At the r2SCAN meta-GGA level, Be substituting for Si (site 1 of 2) in kyanite (Al2SiO5) in P-1 (1 in 4) shows a substitution energy of 6.2 eV.

At the r2SCAN+rVV10 level, a cadmium-on-magnesium substitution (Cd_{Mg}) (next to 12 Mg) in Mg₇Au in Fm-3m, cubic (1/56 substitution) (remark: doubtful: it includes the strain energy of another functional's geometry) shows a substitution energy of -0.6 eV.

At the PET-OMat-S (machine-learned potential) level, a ruthenium-on-rhodium substitution (Ru_{Rh}) in L21 Rh₂CuSn (1/16 substitution) shows a substitution energy of 1.0 eV.

At the DFT (PBEsol) level, a silicon-on-arsenic substitution (Si_{As}) (5-fold site) in ordered Hf₀.₅Zr₀.₅GeAs in P4mm, tetragonal (1/8 substitution) shows a substitution energy of 1.3 eV.

According to SOGGA, a zinc-on-iridium substitution (Zn_{Ir}) in A15 Mo₃Ir (1/8 substitution) has a substitution energy of 0.4 eV.

At the HSE06 hybrid DFT level, a magnesium-on-gallium substitution (Mg_{Ga}) (site 1 of 2) in ordered In₀.₂Ga₀.₄Al₀.₄Sb in Cm, monoclinic (1/6 substitution) (remark: doubtful: it includes the strain energy of another functional's geometry) shows a substitution energy of 0.5 eV.

According to vdW-DF3-opt2, an aluminum-on-indium substitution (Al_{In}) (site 4 of 5) in ordered In₀.₈₇₅Ga₀.₁₂₅P₀.₇₅Sb₀.₂₅ in Cm, monoclinic (1/14 substitution) (remark: doubtful: it includes the strain energy of another functional's geometry) has a substitution energy of -0.7 eV.

According to DFT-LDA, a cobalt-on-rhodium substitution (Co_{Rh}) in CaYRh₄Ge₄ in Cmmm, orthorhombic (1/12 substitution) (remark: doubtful: it includes the strain energy of another functional's geometry) has a substitution energy of 0.7 eV.

According to DFT (PBEsol), a magnesium-on-germanium substitution (Mg_{Ge}) in half-Heusler TiPtGe (1/8 substitution) has a substitution energy of 1.9 eV.

According to r2SCAN meta-GGA, a gold-on-zinc substitution (Au_{Zn}) in Sc₄ZrZn in P4/mmm, tetragonal (1/4 substitution) has a substitution energy of -0.8 eV.

According to WC, Ag substituting for Hg (site 6 of 7) in Hg7Se3Te4 in Cm (1 in 21) (remark: doubtful: it includes the strain energy of another functional's geometry) has a substitution energy of 0.9 eV.

According to HSE06 hybrid DFT, As substituting for Ge (3-fold site) in La3Co2Ge4 in C2/m (1 in 12) (remark: doubtful: it includes the strain energy of another functional's geometry) has a substitution energy of -0.8 eV.

According to r2SCAN meta-GGA, Cu substituting for Ag (next to 12 Ag) in ZrAg5 in C2/m (1 in 30) has a substitution energy of 0.4 eV.

According to HSE06 hybrid DFT, an arsenic-on-germanium substitution (As_{Ge}) (site 1 of 5) in Ge₅Si₇ in Pm, monoclinic (1/10 substitution) (remark: doubtful: it includes the strain energy of another functional's geometry) has a substitution energy of 0.7 eV.

According to r2SCAN meta-GGA, a tin-on-copper substitution (Sn_{Cu}) in CuAl₂O₄ in I4₁/amd, tetragonal (1/4 substitution) (remark: doubtful: it includes the strain energy of another functional's geometry) has a substitution energy of -1.9 eV.

According to r2SCAN meta-GGA, a copper-on-silver substitution (Cu_{Ag}) in Ba₃MgAg₂ in P4/mmm, tetragonal (1/8 substitution) has a substitution energy of 0.7 eV.

According to r2SCAN meta-GGA, a phosphorus-on-oxygen substitution (P_{O}) (3-fold site) in ordered Hf₀.₇₅Ti₀.₂₅O₂ in P-43m, cubic (1/16 substitution) has a substitution energy of 8.8 eV.

At the DFT-LDA level, Pb substituting for Al (next to 2 As and 2 P) in Ga4Al2P3As3 in Pm (1 in 4) (remark: doubtful: it includes the strain energy of another functional's geometry) shows a substitution energy of 2.3 eV.

At the PET-OMat-S (machine-learned potential) level, a silver-on-palladium substitution (Ag_{Pd}) in BaPd₂Al₃ in P6/mmm, hexagonal (1/12 substitution) shows a substitution energy of 1.1 eV.

According to PET-OMat-S (machine-learned potential), Pb substituting for Nb in Nb3Te4 in P63/m (1 in 12) has a substitution energy of 2.3 eV.

According to r2SCAN+D3(BJ), a calcium-on-scandium substitution (Ca_{Sc}) in monoclinic wolframite ScNbO₄ (1/4 substitution) has a substitution energy of 4.3 eV.

At the HSE06+D3(BJ) level, a chlorine-on-selenium substitution (Cl_{Se}) (site 1 of 9) in ordered Hf₀.₆Zr₀.₄S₀.₂Se₁.₈ in P3m1, trigonal (1/36 substitution) (remark: doubtful: it includes the strain energy of another functional's geometry) shows a substitution energy of -0.4 eV.

At the SevenNet-0 (machine-learned potential) level, Rb substituting for K in KCdCO3F in P-6c2 (1 in 6) shows a substitution energy of 0.1 eV.

According to HSE06 hybrid DFT, Te substituting for Ti in Sn2TiO4 in P42/mbc (1 in 4) (remark: doubtful: it includes the strain energy of another functional's geometry) has a substitution energy of 8.1 eV.